Calculated properties

Task: estimate the DFT-PBE result for a ScAu3(0001) slab in P63/mmc (t_film = 4.8 Å).
Answer: ⟨dNN⟩ 2.776 Å, height difference between the highest and lowest nuclei in the film 2.793 Å and minimum distance between any two atoms 2.776 Å

Q: What does DFT-PBE give for a W3GeSi5(010) slab in Imm2 (t_film = 9.8 Å)?
A: The ⟨dNN⟩ is 2.583 Å, the height difference between the highest and lowest nuclei in the film is 8.193 Å and the minimum distance between any two atoms is 2.537 Å.

Task: estimate the DFT-PBEsol result for a SrAu2As2(100) slab in P4/nmm (t_film = 6.8 Å).
Answer: ⟨dNN⟩ 2.698 Å, height difference between the highest and lowest nuclei in the film 5.001 Å and minimum distance between any two atoms 2.509 Å

Task: estimate the DFT-PBEsol result for a BaFe2P2(101) slab in I4/mmm (t_film = 7.2 Å) (remark: doubtful).
Answer: ⟨dNN⟩ 2.386 Å, height difference between the highest and lowest nuclei in the film 6.045 Å and minimum distance between any two atoms 2.142 Å